DFT results

compound	space group	case	method	remark	work function Φ [eV]
PbSnSe3	P3m1, trigonal	atomically thin sheet, 1 layer	rev-vdW-DF2	doubtful	5.95
orthorhombic TiNiSi	Pnma, orthorhombic	(100) surface plane, 6.2 Å film	GGA-PBEsol	-	4.44